Compound & Case & Theory & Ge–F interatomic distance [Å] & Ge(center)–O(ligand) distance [Å] & Smallest F–Ge–O bond angle [deg] & Maximum F-Ge-O angle [deg] & Smallest O–Ge–O bond angle [deg] & Widest angle at germanium between two Ge–O bonds [deg] \\
\hline
gaseous GeF(OH)3 & name: fluorotrihydroxygermane & ωB97X-D3(BJ) & 1.732 & 1.746 & 106 & 110 & 108 & 112 \\